DFT results

Within transition-state theory on optB88-vdW//r2SCAN+rVV10, the reaction [C2H3O2]* + Ru(acac)3 → acac* + [C2H3O2]Ru(acac)2 (Ru(acac)3 = tris(acetylacetonato)ruthenium) at a full inhibitor layer of acetic acid (bound by AcOH + OH* → C2H3O2* + H2O; 0.7 per nm²) on SiOCH, modeled as methylated amorphous SiO2 with 2.8 Si-CH3 and 1.4 OH per nm² (surface cell area 1.45 nm², p = 10 Pa) (remark: not checked against measurements; a higher saddle may lie on the way; an unconfirmed saddle; crowded by its periodic images; one patch of a glass that a learned potential made; the slab may have a lower form; with estimated vibrations) is found to have a log10 of the rate constant from the adsorbed state in s⁻¹ at 250 °C of -14.0.